{"formula": "hydroxylated anatase TiO₂ (001) facet with 4.7 singly coordinated OH groups per nm²", "case": "N atom (in C6H18N3O3Ti; bonded to 2 C and Ti; one of 3 alike) of the adsorbed product of the step O-Ti(NMe2)3* + O3 → O-Ti(NMe2)2(NMeCH2-OOOH)* (earlier: Ti(NMe2)4 binds at O-H and loses NMe2 as HNMe2), at a coverage of 0.78/nm²", "xc": "r2SCAN ΔSCF on r2SCAN+rVV10 geometries", "remark": "its lab check passed, but had no case like this; the real surface's full reconstruction is left out; the product may have lower forms", "BE(N 1s) relative to E_vac of the surface prior to adsorption (single-line experimental calibration) [eV]": 403.31}
{"formula": "β-Si₃N₄ (0001) facet functionalized with NH₂ at 6.0/nm² and NH at 6.0/nm²", "case": "surface N atom (bonded to H and Si, and to Si of the adsorbate; donating an H bond to N; level with the adsorbate-free surface's top heavy atom) beside the adsorbed product of the step N-H* + SiI4 → N-SiI3* + HI, at a coverage of 0.67/nm²", "xc": "HSE06 ΔSCF on r2SCAN+rVV10 geometries", "remark": "its lab check passed, but had no case like this; the product may have lower forms", "BE(N 1s) relative to E_vac of the surface prior to adsorption (single-line experimental calibration) [eV]": 401.66, "nitrogen 1s core-electron binding energy shift (ΔCEBE) from the same level in the substrate [eV]": 1.22}
{"formula": "fluorinated monoclinic HfO2(-111), with 18.3 F per nm²", "case": "N atom (bonded to 2 C and Zr, and to Hf of the surface) of intact adsorbed ZrCp(NMe2)3, coverage 0.76 per nm²", "xc": "HSE06 ΔSCF on r2SCAN+rVV10 geometries", "remark": "its lab check passed, but had no case like this; the surface is metastable, as it has a lower form; partly dissociated, with a bond stretched by over 18%; a bond of the surface opens", "BE(N 1s) relative to E_vac of the surface prior to adsorption (single-line experimental calibration) [eV]": 405.58}
{"formula": "clean GaN(101̄0) slab", "case": "surface N atom (bonded to 3 Ga, and to Ta of the adsorbate; 0.1 Å above the adsorbate-free surface's top heavy atom; one of 2 alike) beside intact adsorbed TaCl5, at a coverage of 1.01/nm²", "xc": "HSE06 ΔSCF on r2SCAN+rVV10 geometries", "remark": "its lab check passed, but had no case like this; partly dissociated, with a bond stretched by over 18%", "BE(N 1s) relative to E_vac of the surface prior to adsorption (single-line experimental calibration) [eV]": 402.11, "nitrogen 1s core-electron binding energy shift (ΔCEBE) from the same level in the substrate [eV]": 0.32}
{"formula": "Si(100)-(2×1), with one F on each dimer atom", "case": "N atom (bonded to 2 C and Hf, and to Si of the surface) of intact adsorbed HfCp(NMe2)3, coverage 0.85 per nm²", "xc": "PBEsol ΔSCF on r2SCAN+rVV10 geometries", "remark": "its lab check passed, but had no case like this; partly dissociated, with a bond stretched by over 18%; at best metastable, as a reacted form is lower", "BE(N 1s) relative to E_vac of the surface prior to adsorption (single-line experimental calibration) [eV]": 405.01}
{"formula": "clean AlN(101̄0) slab", "case": "surface N atom (bonded to 3 Al, and to Si of the adsorbate; 0.2 Å above the adsorbate-free surface's top heavy atom; one of 2 alike) beside reacted Si2Cl6 (split into Cl4Si2 (on Al and N) and 2 × Cl (on Al)), at a coverage of 1.08/nm²", "xc": "PBEsol ΔSCF on r2SCAN+rVV10 geometries", "remark": "its lab check passed, but had no case like this; other products may be lower", "BE(N 1s) relative to E_vac of the surface prior to adsorption (single-line experimental calibration) [eV]": 402.86, "nitrogen 1s core-electron binding energy shift (ΔCEBE) from the same level in the substrate [eV]": 1.50}